an adlayer of atomic H on Si-terminated TiSi(210) (axes b < c < a), 0.97 nm² cell by rev-vdW-DF2 (remark: not checked against measurements) -> mean formation energy per adsorbate at 14.4 per nm², against H₂(g) -0.12 eV, mean formation energy per adsorbate at 16.4 per nm², against H₂(g) -0.10 eV, mean formation energy per adsorbate at 20.5 per nm², against H₂(g) -0.08 eV, mean formation energy per adsorbate at 23.6 per nm², against H₂(g) -0.07 eV
HCl* on bixbyite Y₂O₃(111) fluorinated with 3.1 bridging F per nm², associative (non-dissociative) adsorption at 0.52 nm⁻² by RPA+rSE@PBEsol//r2SCAN+rVV10 (remark: not checked against measurements; at best metastable, as a reacted form is lower in r2SCAN+rVV10) -> E_ads (negative for stable adsorption) -0.39 eV
the Σ3 (22-1)/(001)[1-10] asymmetric tilt grain boundary in diamond-cubic Ge by GGA-PBEsol (remark: not checked against measurements; may not be converged) -> separation work 1.64 J m-2
SiF4 adsorbed on bare rutile TiO2(110), coverage 0.87 per nm², reacted: split into SiF3 (on O and Ti) and F (on Ti), 1 Si-F bond opened by RPBE-D3//r2SCAN+rVV10 (remark: not checked against measurements; depends on the slab's thickness; other products may be lower) -> energy of reactive adsorption from the gas phase, negative for exothermic adsorption -1.20 eV
Ru (0001), bare, dichlorobis(cyclopentadienyl)hafnium adsorbed, supercell area of 1.01 nm² by r2SCAN+rVV10 -> d_min(Hf_molecule–Ru_surface) 2.85 Å, d_min(Cl_molecule–Ru_surface) 2.51 Å, d_min(C_molecule–Ru_surface) 2.46 Å, max. Δd/d0 of the molecule's Hf-Cl bonds on adsorption 13 %, Q_Bader(adsorbate) -0.19 e
amorphous In-Ga-Zn oxide (In:Ga:Zn = 3:1:2), O atom (neighbours Ga at 1.86 Å (which has 4 O), In at 2.11 Å (5 O), In at 2.22 Å (5 O); 3.56 Å from the defect) at an O vacancy holding one H (charge -1; as H on metal; the missing O was bonded to 4 In; nearest metals In at 1.9 Å, In at 2.0 Å, In at 2.3 Å, In at 2.3 Å and Ga at 3.5 Å) by r2SCAN meta-GGA (remark: not checked against measurements; a learned potential made the glass; metals trap two of the electrons, and in HSE06 such forms are almost never as stable as charge +1; without the cell's charged background, about 0.2 eV higher per unit of positive charge; with the core hole its sign may differ) -> O 1s XPS binding energy shift (initial-state approximation) referenced to the mean of all O sites in the defect-free film -0.10 eV, initial-state oxygen 1s core-electron binding energy minus that of the same atom without the defect -0.56 eV
C₂H₂ adsorbate on the Al/Sc-terminated Al₃Sc(111) facet by detailed balance with unit sticking on RPBE//rev-vdW-DF2 (remark: the same calculation in rev-vdW-DF2 missed its lab check on binding energies) -> log10 of the desorption rate constant in s⁻¹ at 200 °C -0.9, log10 of the desorption rate constant in s⁻¹ at 300 °C 2.2, log10 of the desorption rate constant in s⁻¹ at 400 °C 4.4
2×1-reconstructed Si(100) with both atoms of each dimer terminated by one H apiece, reaction Si-H* + AcOH → Si-OAc* + H2 (AcOH = acetic acid), surface cell area 1.18 nm², p = 10 Pa by transition-state theory on HSE06-D3(BJ)//r2SCAN+rVV10 (remark: r2SCAN+rVV10 missed its lab check on sticking probabilities) -> Arrhenius activation energy for reaction from the adsorbed state (250 °C) 1.06 eV, log10 of the rate constant from the adsorbed state in s⁻¹ at 250 °C 1.6, log10 kr (reverse reaction, kr in s⁻¹) at 250 °C -4.6, log10 of the reaction probability per surface collision at 250 °C -11.8
gas-phase ion-pair formation e⁻ + AlMe2(NHMe) → AlMe2⁻ + NHMe⁺ (rearranged) + e⁻ by B2GP-PLYP-D3(BJ)//ωB97X-D3(BJ) (remark: not checked against measurements) -> 0 K thermochemical limit for the reaction 9.48 eV
dissociation of adsorbed HCOOH into adsorbed CHOH and O on Cl-precovered Mo(110) (8.9 Cl atoms per nm²), A = 1.12 nm² by optB88-vdW//rev-vdW-DF2 (remark: the same calculation in rev-vdW-DF2 missed its lab check on clean surfaces' barriers; the layer rearranges into a higher form than its reference, and a lower one may exist; it binds differently on the clean surface) -> ΔETS relative to the clean surface (gas-phase reference for both) 1.65 eV
the second transition state in the aqueous cleavage of the Si-O bond of Si(OSiH3)3-OH (a cluster model of SiO2) by acetic acid, 3 further explicit waters, etchant at 1 mol/L, associative path; at this point: Si-O breaks by ωB97M-V/SMD//B3LYP-D4 -> Si-O Wiberg bond order (bond to the leaving group) 0.20, charge of the central Si in Knizia's intrinsic atomic orbital scheme 1.90 e, IAO charge on the leaving O -0.73 e
MoOCl4 adsorbed on bare Ir(111), coverage 0.98 per nm², intact by rev-vdW-DF2 (remark: partly dissociated, with a bond stretched by over 18%; at best metastable, as a reacted form is lower in r2SCAN+rVV10) -> minimum Mo-Ir distance between adsorbate Mo and surface Ir 2.51 Å
loss of one H atom from adsorbed Ir(CH₂CHCH₂)(CO)₃ to the Al/Ir-terminated IrAl(110) surface, leaving Ir(CH₂CHCH)(CO)₃* and H* by RPBE//rev-vdW-DF2 (remark: this method puts whole depositions too far uphill) -> surface reaction energy ΔE, each adsorbate in its own cell 0.10 eV
(010)-oriented monoclinic HfO₂ between two (001)-oriented TiN electrodes with O added at an areal density of 3.7 nm⁻², O atom (bonded to 1 Ti at 1.97 Å and 3 Hf at 2.10 to 2.82 Å; 3.1 Å from the defect's centre; 2.1 Å into the monoclinic HfO2(010) from the electrode's outer plane) at an N vacancy (in the electrode's outer plane) in a stack by PBEsol ΔSCF on r2SCAN geometries (remark: atoms' shifts narrowly missed their lab check; one small model of the interface; the shift's zero is unsure by a few tenths of an eV) -> ΔBE(O 1s) vs. the defect-free m-HfO₂(010) mean at 3–5.5 Å from the metal -0.36 eV, O 1s binding energy shift due to initial-state effects, taking as reference the mean line 3 to 5.5 Å from the metal in the defect-free monoclinic HfO₂(010) film 0.21 eV, final-state term of ΔEB(O 1s) relative to the mean EB at 3–5.5 Å from the metal in defect-free monoclinic HfO₂(010) -0.57 eV
NiSi [Pnma], Ga on Si's site by LAK + defect scattering theory (remark: not checked against measurements) -> direction-averaged residual resistivity per atomic percent in the dilute limit 1.23 μΩ cm per at.%
elementary step CH₃CH₂C* + * → CH₃CHC* + H* on Al₃Ti(110) with Al termination by RPBE//rev-vdW-DF2 (remark: not checked against measurements) -> surface reaction energy ΔE, each adsorbate in its own cell 0.49 eV
amorphous InGaZnO4, Zn atom (bonded to 4 O at 1.87 to 2.07 Å), defect-free, quenched sample 7 by HSE06 on r2SCAN geometries (remark: such values missed their lab check; a learned potential made the glass; the sign means little, as η is near 1) -> ⁶⁷Zn C_Q 23.9 MHz
elementary step SiClF₃* + * → SiF₃* + Cl* on CoSi₂(111) with Si termination by harmonic transition-state theory on RPBE//rev-vdW-DF2 -> log10 kb (s⁻¹ per site, unit coverages) at 300 °C -1.7, common logarithm of the reaction probability per molecule striking the surface from the gas at 300 °C -16.2
non-crystalline In–Ga–Zn oxide with [In]:[Ga]:[Zn] = 5:1:6, In atom (with a share of the trapped electrons; neighbours O at 2.07, 2.13, 2.18 and 2.28 Å; nearest metal Ga at 2.70 Å; 1.83 Å from the defect) at an O vacancy (charge 0; the missing O was bonded to 2 In, 1 Ga and 1 Zn; nearest metals Ga at 1.6 Å, In at 1.8 Å, Zn at 2.3 Å, In at 2.7 Å and In at 3.5 Å) by LAK on r2SCAN geometries (remark: such values missed their lab check, which had only other elements; a learned potential made the glass) -> ¹¹⁵In C_Q 355 MHz, EFG asymmetry parameter η 0.26
shorted metal-ferroelectric-metal structure of Pca2_1 Hf₀.₅Zr₀.₅O₂(001) with W(110) as top and bottom electrodes, 8 cation planes thick, ordered alloy, bcc W strained to fit the film, abrupt single-domain model, polarization counted from cubic fluorite, with La in place of all the outermost cations and 1/2 O removed for each outermost cation at its top interface by r2SCAN+rVV10 (remark: not checked against measurements; such voltages were far off in lab checks, mostly with the wrong sign) -> top-minus-bottom electron barrier asymmetry at D = 0, expressed as a voltage 0.20 V
1-dimethylamino-2-propanol adsorbed on bare Cu(111), associative (non-dissociative) adsorption at 1.14 nm⁻² by r2SCAN+rVV10 -> net charge of the adsorbed species by Bader partitioning 0.03 e, ΔΦ_ads -1.05 eV
non-crystalline In–Ga–Zn oxide with [In]:[Ga]:[Zn] = 2:1:1, Zn atom (bonded to 4 O at 1.95 to 2.03 Å), pristine, quenched model 1 by r2SCAN meta-GGA (remark: such values missed their lab check; a learned potential made the glass) -> ⁶⁷Zn C_Q -20.1 MHz, EFG asymmetry parameter η 0.38
O + Rh system (two neutral atoms in free space), sign convention: + for a positive Rh end, state: lowest found by scalar-relativistic r2SCAN -> dipole moment μ at an interatomic distance of 0.45 Å -0.45 D, dipole moment μ at an interatomic distance of 0.5 Å -1.16 D, dipole moment μ at an interatomic distance of 0.6 Å -3.15 D, dipole moment μ at an interatomic distance of 0.7 Å -3.38 D, dipole moment μ at an interatomic distance of 0.8 Å -3.59 D, dipole moment μ at an interatomic distance of 0.9 Å -3.61 D
a-HfO₂ slab with 6.7 surface OH per nm², reaction O-H* + HfCp2Me2 → O-Hf(C5H5)Me2* + CpH (HfCp2Me2 = bis(cyclopentadienyl)dimethylhafnium) at a full inhibitor layer of butanethiol (bound by BuSH + OH* → C4H9S* + H2O; 3.3 per nm²), supercell area of 1.19 nm² by optB88-vdW//r2SCAN+rVV10 (remark: not checked against measurements; a surface atom is drawn up, over an unknown barrier; one patch of a glass that a learned potential made) -> reaction energy from the separated reactants to the adsorbed products 0.79 eV